Computed values

one Ne atom on unsupported monolayer graphene containing a six-atom ring vacancy with substitutional O at its 6 edge sites by rev-vdW-DF2 on r2SCAN+rVV10 geometries (remark: r2SCAN+rVV10 missed its lab check on the few such cases measured; partly strain, at r2SCAN+rVV10's lattice constant) => energy relative to the free gas (at the transition state for passing through) 0.031 eV, barrier to pass through the sheet from its physisorption well 0.078 eV
one NH3 molecule on free-standing graphene with a six-atom hole (one ring) whose 6 rim atoms are replaced by N by rev-vdW-DF2 on r2SCAN+rVV10 geometries (remark: r2SCAN+rVV10 missed its lab check on the few such cases measured; one such state, which may not be the lowest) => energy relative to the free gas (dissociated and chemisorbed) -0.044 eV
one H2 molecule on free-standing pristine hexagonal bilayer SiO2 by RPBE-D3(0) on r2SCAN+rVV10 geometries (remark: r2SCAN+rVV10 missed its lab check on the few such cases measured; partly strain, at r2SCAN+rVV10's lattice constant) => energy relative to the free gas (at the transition state for passing through) 0.173 eV, barrier to pass through the sheet from its physisorption well 0.253 eV, barrier from its well within the opening to the highest point of its way through 0.277 eV
one Ne atom on free-standing pristine monolayer 1T-PtSe2 by RPBE-D3(0) on r2SCAN+rVV10 geometries (remark: r2SCAN+rVV10 missed its lab check on the few such cases measured; bonds of the sheet break open; may not be converged; partly strain, at r2SCAN+rVV10's lattice constant) => energy relative to the free gas (at the transition state for passing through) 5.71 eV, barrier to pass through the sheet from its physisorption well 5.74 eV
one Ar atom on free-standing monolayer 1H-MoS2 with one Mo vacancy by r2SCAN+rVV10 (remark: r2SCAN+rVV10 missed its lab check on the few such cases measured) => energy relative to the free gas (at the transition state for passing through) 4.20 eV, adsorption energy (in its physisorption well, negative if bound) -0.092 eV
one H2 molecule on free-standing monolayer 1H-WSe2 with two Se vacancies, one in each face and as close as they can be by rev-vdW-DF2 on r2SCAN+rVV10 geometries (remark: r2SCAN+rVV10 missed its lab check on the few such cases measured; one such state, which may not be the lowest) => energy relative to the free gas (dissociated and chemisorbed) -0.33 eV
free-standing h-BN monolayer with one O₂ molecule on it and a four-atom pore (one N and its three neighbours removed) whose 6 edge atoms are replaced by O by rev-vdW-DF2 on r2SCAN+rVV10 geometries (remark: r2SCAN+rVV10 missed its lab check on the few such cases measured; partly strain, at r2SCAN+rVV10's lattice constant) => energy relative to the free gas (at the transition state for passing through) 0.55 eV, barrier to pass through the sheet from its physisorption well 0.66 eV
one He atom on free-standing monolayer h-BN with a four-atom hole (one N and its three neighbours) whose 6 rim atoms each carry one H by rev-vdW-DF2 on r2SCAN+rVV10 geometries (remark: r2SCAN+rVV10 missed its lab check on the few such cases measured; partly strain, at r2SCAN+rVV10's lattice constant) => energy relative to the free gas (at the transition state for passing through) 0.281 eV, barrier to pass through the sheet from its physisorption well 0.302 eV
individual Ne atom on a defect-free, free-standing trigonal prismatic (1H) WS₂ monolayer by HSE06-D3(BJ) on r2SCAN+rVV10 geometries (remark: r2SCAN+rVV10 missed its lab check on the few such cases measured; partly strain, at r2SCAN+rVV10's lattice constant) => energy relative to the free gas (at the transition state for passing through) 9.34 eV, barrier to pass through the sheet from its physisorption well 9.37 eV, barrier from its well within the opening to the highest point of its way through 0.004 eV
one Ar atom + free-standing SV graphene (one C vacancy) by rev-vdW-DF2 on r2SCAN+rVV10 geometries (remark: r2SCAN+rVV10 missed its lab check on the few such cases measured; partly strain, at r2SCAN+rVV10's lattice constant) => energy relative to the free gas (at the transition state for passing through) 8.73 eV, barrier to pass through the sheet from its physisorption well 8.82 eV
one Kr atom on free-standing graphene with a six-atom hole (one ring) by r2SCAN+rVV10 (remark: r2SCAN+rVV10 missed its lab check on the few such cases measured) => energy relative to the free gas (at the transition state for passing through) 0.46 eV, adsorption energy (in its physisorption well, negative if bound) -0.148 eV, barrier to pass through the sheet from its physisorption well 0.60 eV
one Kr atom on free-standing monolayer h-BN with a ten-atom hole (two fused rings) whose 8 rim atoms each carry one H, the relaxed defect's two sides differ, and one is called the upper by r2SCAN+rVV10 (remark: r2SCAN+rVV10 missed its lab check on the few such cases measured) => energy relative to the free gas (at the transition state for passing through) 0.37 eV, adsorption energy (in its physisorption well on the upper side, negative if bound) -0.125 eV, adsorption energy (in its physisorption well on the way out below, negative if bound) -0.123 eV, barrier to pass through the sheet from its physisorption well on the upper side 0.49 eV
one He atom on free-standing graphene with a six-atom hole (one ring) by HSE06-D3(BJ) on r2SCAN+rVV10 geometries (remark: r2SCAN+rVV10 missed its lab check on the few such cases measured; partly strain, at r2SCAN+rVV10's lattice constant) => energy relative to the free gas (at the transition state for passing through) 0.070 eV, barrier to pass through the sheet from its physisorption well 0.090 eV
one Xe atom on free-standing monolayer h-BN with a ten-atom hole (two fused rings) whose 8 rim atoms each carry one H, the relaxed defect's two sides differ, and one is called the upper by r2SCAN+rVV10 (remark: r2SCAN+rVV10 missed its lab check on the few such cases measured) => energy relative to the free gas (at the transition state for passing through) 0.60 eV, adsorption energy (in its physisorption well on the upper side, negative if bound) -0.159 eV, adsorption energy (in its physisorption well on the way out below, negative if bound) -0.158 eV, barrier to pass through the sheet from its physisorption well on the upper side 0.76 eV
one Xe atom on free-standing graphene with a ten-atom hole (two fused rings) whose 8 rim atoms each carry one H by HSE06-D3(BJ) on r2SCAN+rVV10 geometries (remark: r2SCAN+rVV10 missed its lab check on the few such cases measured; partly strain, at r2SCAN+rVV10's lattice constant) => energy relative to the free gas (at the transition state for passing through) 0.81 eV, barrier to pass through the sheet from its physisorption well 1.03 eV
one He atom on free-standing pristine monolayer InSe by HSE06-D3(BJ) on r2SCAN+rVV10 geometries (remark: r2SCAN+rVV10 missed its lab check on the few such cases measured; partly strain, at r2SCAN+rVV10's lattice constant) => energy relative to the free gas (at the transition state for passing through) 1.31 eV, barrier to pass through the sheet from its physisorption well 1.34 eV, barrier from its well within the opening to the highest point of its way through 0.78 eV
isolated He atom on unsupported monolayer MoS₂ (1H phase) with one upper-surface S vacancy by RPBE-D3(0) on r2SCAN+rVV10 geometries (remark: r2SCAN+rVV10 missed its lab check on the few such cases measured; partly strain, at r2SCAN+rVV10's lattice constant) => energy relative to the free gas (at the transition state for passing through) 5.30 eV, barrier to pass through the sheet from its physisorption well on the upper side 5.33 eV
one Ar atom on free-standing pristine monolayer InSe by r2SCAN+rVV10 (remark: r2SCAN+rVV10 missed its lab check on the few such cases measured) => energy relative to the free gas (at the transition state for passing through) 4.96 eV, adsorption energy (in its physisorption well, negative if bound) -0.084 eV, energy relative to the free gas (in its well within the opening) 2.28 eV, barrier to pass through the sheet from its physisorption well 5.04 eV, barrier from its well within the opening to the highest point of its way through 2.68 eV
individual Ar atom on a suspended, defect-free hexagonal bilayer SiO₂ membrane by r2SCAN+rVV10 (remark: r2SCAN+rVV10 missed its lab check on the few such cases measured) => energy relative to the free gas (at the transition state for passing through) 1.07 eV, adsorption energy (in its physisorption well, negative if bound) -0.119 eV, energy relative to the free gas (in its well within the opening) -0.032 eV, barrier to pass through the sheet from its physisorption well 1.19 eV, barrier from its well within the opening to the highest point of its way through 1.10 eV